First-principles data

DFT-r2SCAN run on rutile-type PdF2 [P42/mnm], neutral F vacancy, F-rich finished: unrelaxed formation energy = 4.09 eV, change of net moment = 1 μB
DFT-r2SCAN run on SmIr2Ge2 [P4/nmm], point defect Vac_Ir^{×}, 2c site (0.25, 0.25, 0.63), under Ir-rich conditions finished: unrelaxed formation energy = 1.70 eV, change of net moment without 4f moments = 0.0 μB
DFT-r2SCAN run on AuSn [Pnma], point defect Vac_Sn^{×}, in the tin-rich limit finished: unrelaxed formation energy = 1.09 eV
DFT-r2SCAN run on ScB4 [P4/mbm], neutral Sc vacancy, Sc-rich finished: unrelaxed formation energy = 4.17 eV, change of net moment = 0.0 μB
r2SCAN+rVV10 run on Sn3O4 [P21/c], neutral Sn vacancy, site 4e at 0.33 0.0 0.71, Sn-rich finished: unrelaxed formation energy = 6.14 eV, change of net moment = 0.1 μB
DFT-r2SCAN run on LaCuAl3 [I4mm], point defect Vac_Cu^{×}, in the copper-rich limit finished: unrelaxed formation energy = 1.78 eV, change of net moment = 0.0 μB
r2SCAN+rVV10 run on ordered In0.875Ga0.125P [F-43m], point defect Vac_In^{×}, Wyckoff 4a, (x, y, z) = (0, 0, 0), In-rich chemical potentials finished: unrelaxed formation energy = 5.06 eV
DFT-r2SCAN run on L12 Ni3Pt [Pm-3m], point defect Vac_Ni^{×}, in the nickel-rich limit finished: unrelaxed formation energy = 1.32 eV, change of net moment = -0.6 μB
DFT-r2SCAN run on chromium gallium carbide [P63/mmc], point defect Vac_Ga^{×}, in the gallium-rich limit finished: unrelaxed formation energy = 2.20 eV, change of net moment = 2.7 μB
DFT-r2SCAN run on ZrRhSn [P-62c], point defect Vac_Sn^{×}, in the tin-rich limit (remark: ends as Rh on Sn's site beside a vacancy of Rh) finished: unrelaxed formation energy = 3.19 eV, change of net moment = 0.0 μB
DFT-r2SCAN run on calcium pyroniobate [P21], point defect Vac_O^{×}, Wyckoff 2a, (x, y, z) = (0.37, 0.73, 0.11), O-rich chemical potentials finished: unrelaxed formation energy = 6.60 eV, change of net moment = 0.0 μB
DFT-r2SCAN run on LaAgTiO4 [P4/nmm], point defect Vac_Ag^{×}, in the silver-rich limit finished: unrelaxed formation energy = 1.38 eV
DFT-r2SCAN run on Heusler Co2TiSn, point defect Vac_Sn^{×}, in the tin-rich limit (remark: ends as Co on Sn's site beside a vacancy of Co) finished: unrelaxed formation energy = 4.39 eV, change of net moment = 2 μB
DFT-r2SCAN run on quadruple perovskite calcium copper titanate, point defect Vac_Ti^{×}, in the titanium-rich limit finished: unrelaxed formation energy = 15.83 eV, change of net moment = 2 μB
DFT-r2SCAN run on Sr4IrO6 [R-3c], neutral O vacancy, O-rich finished: unrelaxed formation energy = 4.84 eV, change of net moment = 0.0 μB
DFT-r2SCAN run on Rh2Si [Pnma], point defect Vac_Rh^{×}, 4c site (0.03, 0.25, 0.2), under Rh-rich conditions finished: unrelaxed formation energy = 1.56 eV, change of net moment = 0.0 μB
DFT-r2SCAN run on delta-yttrium sulfide [P21/m], point defect Vac_S^{×}, Wyckoff position 2e at (0.55, 0.25, 0.58), S-rich limit finished: unrelaxed formation energy = 4.60 eV
DFT-r2SCAN run on Th5Pb4 [P63/mcm], point defect Vac_Pb^{×}, 2b position, fractional coordinates (0, 0, 0), lead-rich conditions finished: unrelaxed formation energy = 1.60 eV
DFT-r2SCAN run on ordered Mg0.5Zn0.5S [P-4m2], point defect Vac_S^{×}, in the sulfur-rich limit finished: unrelaxed formation energy = 4.74 eV, change of net moment = 0.0 μB
DFT-r2SCAN run on Y2CdGe2 [P4/mbm], point defect Vac_Cd^{×}, in the cadmium-rich limit finished: unrelaxed formation energy = 1.27 eV
DFT-r2SCAN run on ordered LiTa0.75Nb0.25O3 [R3], point defect Vac_Li^{×}, Wyckoff 3a, (x, y, z) = (0, 0, 0.25), Li-rich chemical potentials finished: unrelaxed formation energy = 5.90 eV
DFT-r2SCAN run on Ba2AgZn4Ga3 [P-4m2], point defect Vac_Ba^{×}, in the barium-rich limit finished: unrelaxed formation energy = 3.48 eV, change of net moment = 0.0 μB
DFT-r2SCAN run on VPd6Cu [P4/mmm], neutral Pd vacancy, site 1c at 0.5 0.5 0, Pd-rich finished: unrelaxed formation energy = 1.66 eV, change of net moment = 0.0 μB
DFT-r2SCAN run on VRh [Cmmm], neutral Rh vacancy, Rh-rich finished: unrelaxed formation energy = 3.35 eV, change of net moment = 0.0 μB